Simulation summary

1. gaseous Pb(NMe2)2: PBE0-D3(BJ) d_Pb-N (central atom-ligand bond) 2.140 Å, IAO net atomic charge on the central lead atom 0.67 e, QTAIM charge on the central Pb 1.01 e
2. gaseous Pb(NEt2)4: PBE0-D3(BJ) d_Pb-N (central atom-ligand bond) 2.153 Å, IAO net atomic charge on the central lead atom 1.21 e, QTAIM charge on the central Pb 1.68 e